DFT results

Formula; Space group; Case; Functional; Remark; Result
trititanium aluminide (Ti3Al); No. 194; -; PBEsol+DMFT; -; "maximum long-time d-shell magnetic moment in the paramagnetic phase 0.161 μ_B; largest equal-time local magnetic moment of any d shell 1.671 μ_B; m*/m_band 1.224"
CoNiAg2; P-6m2; -; MACE-MPA-0 (machine-learned potential); -; bulk elastic modulus 125 GPa
HgSb2SeSCl2; No. 8; (100) plane strained biaxially by +2%; HSE06; doubtful: the step to a band edge, which was taken from another method's bands, may not hold here; theoretical energy band gap 1.75 eV
Cs2InBiI6; No. 146; under +2.25% shear between [1-100] and [0001]; PBEsol; -; "mean nearest-neighbour (NN) spacing 3.250 Å; shortest I nearest-neighbour distance 3.068 Å; largest I–ligand distance in the first coordination shell 3.222 Å"
C2H4P4; No. 9; -; HSE06+D3(BJ); -; "theoretical E_g (direct) 1.944 eV; orientationally averaged effective hole mass (harmonic average) 0.832 m0"
Ir3AgCu4; No. 8; -; PBEsol; -; E_form 0.21 eV/atom
MgHg2WN4; No. 121; -; WC; -; mean atomic volume 14.9 Å3/atom
SrCoS2; No. 129; -; PET-OMat-S (machine-learned potential); -; mean atomic volume 19.9 Å3/atom
Sc3Pt2In; No. 123; -; PET-OMat-S (machine-learned potential); without LO-TO splitting; ω_max(Γ) 260 cm⁻¹
YCrPt6; P4/mmm; -; N12; doubtful: it includes the strain energy of another functional's geometry; E_form -0.54 eV/atom
C2H7NS; No. 9; at a pressure of 3 GPa; SCAN; -; theoretical E_g (direct) 4.355 eV
La2GaTe; No. 123; -; HSE06; -; lowest zone-center optical phonon frequency (negative if imaginary) 61.77 cm⁻¹
CoAu2SnIn; P3m1; no spin; LDA; doubtful: it includes the strain energy of another functional's geometry; ΔE vs. the FM-initialized calculation -10.64 meV per Co atom
W3Mo4; Fmm2; -1.6% uniaxial strain along [001]; PBEsol; -; mean atomic volume 15.4 Å3/atom
Ca2MgPt4Ge3; No. 115; (110) plane strained biaxially by -1%; PET-OMat-S (machine-learned potential); -; "energy difference ΔE with respect to the unstrained lattice 0.507 meV/atom; average in-plane stress (tensile positive) -0.322 GPa"
LiLuNiPb; F-43m; +0.5% biaxial strain in the (001) plane; HSE06; -; "orientationally averaged effective hole mass (harmonic average) 0.180 m0; energy difference ΔE with respect to the unstrained lattice 0.407 meV/atom; average in-plane stress (tensile positive) 0.742 GPa"